HSE06 hybrid DFT predicts that As on Ga's site near the interface of Al2O3 on cation-terminated In0.5Ga0.5As(001) (0.6 Å into the In0.5Ga0.5As from interface 1, the upper cation-terminated (001) face of In0.5Ga0.5As against Al2O3, at a site bonded to 2 As + 2 O, Fermi level at the VBM of In0.5Ga0.5As, against grey As and α-Ga) (remark: one site in one model; not converged with the cell's size; a hybrid's energy for a metal is a doubtful reference; not checked against measurements) has a ΔEf, charge state +1 of 1.61 eV and a ΔEf, charge state 0 of 1.88 eV.